DFT results

1. tetragonal HfCo2Si2 (hafnium cobalt silicide) (I4/mmm): PET-OMAD-S (machine-learned potential) isotropic shear modulus μ (Hill approximation) 103.6 GPa, E_VRH 262.7 GPa, c11 291.5 GPa, c12 138.7 GPa, c13 129.3 GPa, c33 323.5 GPa
2. B2 RuGa (Pm-3m): PET-MAD-S 1.6 (machine-learned potential) isotropic shear modulus μ (Hill approximation) 76.90 GPa, E_VRH 202.9 GPa, c11 278.1 GPa, c12 141.3 GPa, c44 83.18 GPa, Poisson's ratio (Voigt–Reuss–Hill average) 0.319
3. LiNbO3 (P63): GGA-PBEsol isotropic shear modulus μ (Hill approximation) 90.56 GPa, E_VRH 224.0 GPa, c11 262.4 GPa, c12 97.91 GPa, c13 73.69 GPa [experiment: LiNbO3 (R3c): Young's modulus 170 GPa; LiNbO3 (trigonal, R3c): shear modulus 66.86 GPa (single crystal, 298 K, Hill average of single-crystal constants, adiabatic, ultrasonic pulse)]
4. trigonal TaMo2 intermetallic (P-3m1): EAM (force field) isotropic shear modulus μ (Hill approximation) 103.3 GPa, E_VRH 271.8 GPa, c11 384.2 GPa, c12 174.5 GPa, c13 173.7 GPa, c33 394.3 GPa
5. GaAl3N4 (P-4m2), +2% uniaxial strain along [001]: GGA-PBEsol isotropic shear modulus μ (Hill approximation) 114.8 GPa, E_VRH 287.4 GPa, c11 392.7 GPa, c12 38.88 GPa, c13 145.1 GPa
6. rock-salt LaS: PET-OMAD-S (machine-learned potential) isotropic shear modulus μ (Hill approximation) 29.36 GPa, E_VRH 80.35 GPa, c11 200.1 GPa, c12 52.34 GPa, c44 14.03 GPa, Poisson's ratio (Voigt–Reuss–Hill average) 0.368
7. InAlN2 (R-3m): GGA-PBEsol isotropic shear modulus μ (Hill approximation) 134.7 GPa, E_VRH 334.2 GPa, c11 411.4 GPa, c12 133.4 GPa, c13 93.28 GPa
8. Ti4V2CN (P-3m1): SevenNet-0 (machine-learned potential) (remark: doubtful: the cell is unstable against strain in DFT) isotropic shear modulus μ (Hill approximation) 46.86 GPa, E_VRH 127.7 GPa, c11 241.3 GPa, c12 121.4 GPa, c13 101.0 GPa, c33 261.1 GPa
9. CdTe (cadmium telluride): GGA-PBEsol isotropic shear modulus μ (Hill approximation) 14.03 GPa, E_VRH 37.83 GPa, c11 52.83 GPa, c12 35.85 GPa, c44 19.64 GPa [experiment: shear modulus 13.9 GPa (polycrystal), Young's modulus 37.3 GPa, C11 53.5 GPa (cubic), C12 36.9 GPa (300 K), C44 19.6 GPa (zincblende, 77 K)]
10. BeAl2Rh3 (P-3m1): PET-OMAD-S (machine-learned potential) isotropic shear modulus μ (Hill approximation) 99.71 GPa, E_VRH 255.2 GPa, largest normal-mode wavenumber at the simulation cell's Brillouin-zone center 350.5 1/cm, ΔE_mix vs. Pm-3m BeRh and Pm-3m AlRh -12.04 meV atom⁻¹, Poisson's ratio (Voigt–Reuss–Hill average) 0.280, longitudinal sound velocity vl (polycrystalline) 6.246 km s⁻¹
11. cubic Na4Br3Cl (Pm-3m): PET-OMAD-S (machine-learned potential) isotropic shear modulus μ (Hill approximation) 12.85 GPa, E_VRH 32.23 GPa, largest normal-mode wavenumber at the simulation cell's Brillouin-zone center 161.3 1/cm, ΔE_mix vs. Fm-3m NaCl and Fm-3m NaBr 7.926 meV atom⁻¹, Poisson's ratio (Voigt–Reuss–Hill average) 0.254, longitudinal sound velocity vl (polycrystalline) 3.587 km s⁻¹
12. ZnTe (zinc telluride): GGA-PBEsol isotropic shear modulus μ (Hill approximation) 24.45 GPa, E_VRH 63.23 GPa, c11 72.08 GPa, c12 40.38 GPa, c44 32.69 GPa, largest normal-mode wavenumber at the simulation cell's Brillouin-zone center 183.9 1/cm [experiment: shear modulus 23.5 GPa, Young's modulus 61.1 GPa, C11 71.3 GPa (300 K), C12 40.78 GPa (cubic, single crystal, 298 K), C44 30.8 GPa (cubic)]
13. tetragonal CaNi2Si2 (calcium nickel silicide) (I4/mmm): PET-OMAD-S (machine-learned potential) isotropic shear modulus μ (Hill approximation) 51.61 GPa, E_VRH 133.6 GPa, c11 188.0 GPa, c12 41.48 GPa, c13 86.94 GPa, c33 169.1 GPa
14. tetragonal AlBP2 (P-4m2): LDA isotropic shear modulus μ (Hill approximation) 77.56 GPa, E_VRH 191.4 GPa, largest normal-mode wavenumber at the simulation cell's Brillouin-zone center 674.1 1/cm, Poisson's ratio (Voigt–Reuss–Hill average) 0.234, longitudinal sound velocity vl (polycrystalline) 9.112 km s⁻¹, transverse acoustic velocity vT in polycrystalline form 5.369 km s⁻¹
15. hexagonal RhAl intermetallic (P6_3/mmc): PET-OMat-S (machine-learned potential) isotropic shear modulus μ (Hill approximation) 65.76 GPa, E_VRH 173.8 GPa, c11 230.9 GPa, c12 89.90 GPa, c13 135.6 GPa, c33 315.9 GPa
16. hexagonal LaHg2 intermetallic (P6/mmm): PET-OMAD-S (machine-learned potential) isotropic shear modulus μ (Hill approximation) 25.30 GPa, E_VRH 66.32 GPa, c11 116.7 GPa, c12 53.98 GPa, c13 38.64 GPa, c33 62.86 GPa
17. Ru2Ti3 (I4/mmm): MACE-MPA-0 (machine-learned potential) isotropic shear modulus μ (Hill approximation) 89.99 GPa, E_VRH 233.6 GPa, c11 370.9 GPa, c12 93.57 GPa, c13 109.2 GPa, c33 365.6 GPa
18. trigonal SrGaSiH (P3m1), +3.6% isotropic strain within the (0001) plane: GGA-PBEsol isotropic shear modulus μ (Hill approximation) 39.99 GPa, E_VRH 91.41 GPa, c11 119.5 GPa, c12 18.49 GPa, c13 19.22 GPa, c33 55.02 GPa
19. L21 ZrCu2Al: PET-OMAD-S (machine-learned potential) isotropic shear modulus μ (Hill approximation) 38.73 GPa, E_VRH 105.5 GPa, c11 160.7 GPa, c12 110.4 GPa, c44 51.71 GPa, Poisson's ratio (Voigt–Reuss–Hill average) 0.362
20. beta-HgS (F-43m): GGA-PBEsol isotropic shear modulus μ (Hill approximation) 15.85 GPa, E_VRH 43.72 GPa, c11 71.35 GPa, c12 54.69 GPa, c44 24.34 GPa, Poisson's ratio (Voigt–Reuss–Hill average) 0.379 [experiment: C11 81.3 GPa (β, 300 K), C12 62.2 GPa (cubic), C44 26.4 GPa (cubic)]
21. trigonal PdCuSnSb (palladium copper tin antimonide) (P3m1): PET-MAD-S 1.6 (machine-learned potential) isotropic shear modulus μ (Hill approximation) 31.45 GPa, E_VRH 84.29 GPa, c11 120.1 GPa, c12 76.95 GPa, c13 62.30 GPa, c33 148.1 GPa
22. rhombohedral ScAlN2 (scandium aluminum nitride) (R3m): GGA-PBEsol isotropic shear modulus μ (Hill approximation) 56.16 GPa, E_VRH 151.4 GPa, c11 276.2 GPa, c12 109.7 GPa, c13 98.32 GPa
23. rock-salt LiBr (Fm-3m): GGA-PBEsol isotropic shear modulus μ (Hill approximation) 19.12 GPa, E_VRH 47.03 GPa, c11 52.96 GPa, c12 17.01 GPa, c44 19.93 GPa, Poisson's ratio (Voigt–Reuss–Hill average) 0.230 [experiment: shear modulus 15.02 GPa (NaCl structure, polycrystal, 298 K, Voigt-Reuss-Hill average of single-crystal constants, from single-crystal elastic constants), Young's modulus 37.67 GPa (NaCl structure, polycrystal, 298 K, Voigt-Reuss-Hill average of single-crystal constants, from single-crystal elastic constants), C11 39.4 GPa (single crystal, 298 K), C12 18.8 GPa (single crystal, 298 K), C44 19.1 GPa (rock salt, single crystal), Poisson's ratio 0.259 (rock salt, 300 K, Hill average of single-crystal elastic constants, ultrasonic pulse)]
24. hexagonal TaNbMoP3 (tantalum niobium molybdenum phosphide) (P-6): PET-OMAD-S (machine-learned potential) isotropic shear modulus μ (Hill approximation) 110.4 GPa, E_VRH 278.9 GPa, c11 269.4 GPa, c12 121.3 GPa, c13 158.7 GPa, c33 398.7 GPa